Simulation summary

[r2SCAN meta-GGA] scandium iron silicide (Sc₃Fe₂Si₃) (Cmcm, #63), (010)-oriented surface, top layer 2 Sc, then 2 Si: outward relaxation of surface Sc atoms relative to the slab center = -0.15 Å
[DD-RSH-CAM] C₁₅H₁₂Br₂N₂O₃ (Cc, #9), substitutional Cl on the O site, position 4a, x/a = 0.22, y/b = 0.09, z/c = 0.71: charge-state transition level (+/0) referenced to the VBM = 2.50 eV, charge-state transition level (+/0) under the CBM = 2.04 eV, charge-state transition level (0/−) referenced to the VBM = 4.34 eV, charge-state transition level (0/−) under the CBM = 0.20 eV